Simulation summary

cubic BiK₃Se₃ in P2₁3
functional: r2SCAN+rVV10
electrons per atom (filled shells, K 3p): 6.0
band centre from the valence band top (filled shells, K 3p): -12.95 eV
electrons per atom (filled shells, Bi 6s): 1.8
band centre from the valence band top (filled shells, Bi 6s): -9.98 eV
electrons per atom (filled shells, Bi 6p): 2.6
electrons per atom (filled shells, Se 4p): 5.0

monoclinic B₈Ba₄O₁₉Te in Cc
functional: r2SCAN
electrons per atom (filled shells, Ba 5p): 5.9
band centre from the valence band top (filled shells, Ba 5p): -10.30 eV
electrons per atom (filled shells, B 2p): 1.1
band centre from the valence band top (filled shells, B 2p): -5.27 eV
electrons per atom (filled shells, Te 5s): 0.7
band centre from the valence band top (filled shells, Te 5s): -9.55 eV

tetragonal ordered Zr₄.₅Ti₀.₅In in P4/mmm
functional: r2SCAN
electrons per atom (filled shells, Zr 4d): 3.1
band centre from the Fermi level (filled shells, Zr 4d): -1.42 eV
electrons per atom (filled shells, Ti 3d): 2.7
band centre from the Fermi level (filled shells, Ti 3d): -1.14 eV
electrons per atom (filled shells, In 5s): 1.1
band centre from the Fermi level (filled shells, In 5s): -6.28 eV

Bi3AuSe2 in P-3m1
functional: r2SCAN+rVV10
electrons per atom (filled shells, Se 4p): 4.5
band centre from the Fermi level (filled shells, Se 4p): -2.64 eV

trigonal Au₂Ga₂SrY in P3̄m1
functional: r2SCAN
electrons per atom (filled shells, Y 4d): 2.2
band centre from the Fermi level (filled shells, Y 4d): -2.80 eV
electrons per atom (filled shells, Au 5d): 9.6
band centre from the Fermi level (filled shells, Au 5d): -4.89 eV
electrons per atom (filled shells, Ga 4s): 1.4
band centre from the Fermi level (filled shells, Ga 4s): -6.28 eV

GdPaMn4Si4 in P4/mmm
functional: r2SCAN
electrons per atom (filled shells, Pa 5f): 1.6
band centre from the Fermi level (filled shells, Pa 5f): -1.14 eV
electrons per atom (filled shells, Mn 3d): 5.7
band centre from the Fermi level (filled shells, Mn 3d): -2.84 eV
electrons per atom (filled shells, Si 3p): 3.1
band centre from the Fermi level (filled shells, Si 3p): -3.32 eV

tetragonal In₁₂ScY₃ in P4/mmm
functional: r2SCAN
electrons per atom (filled shells, Y 4d): 2.4
band centre from the Fermi level (filled shells, Y 4d): -2.23 eV
electrons per atom (filled shells, Sc 3d): 2.0
band centre from the Fermi level (filled shells, Sc 3d): -1.69 eV
electrons per atom (filled shells, In 5s): 1.1
band centre from the Fermi level (filled shells, In 5s): -5.57 eV

Ni14ZnAl in Amm2
functional: r2SCAN
electrons per atom (filled shells, Ni 3d): 8.8
band centre from the Fermi level (filled shells, Ni 3d): -2.22 eV
electrons per atom (filled shells, Zn 3d): 9.9
band centre from the Fermi level (filled shells, Zn 3d): -7.73 eV
electrons per atom (filled shells, Al 3p): 2.8
band centre from the Fermi level (filled shells, Al 3p): -4.57 eV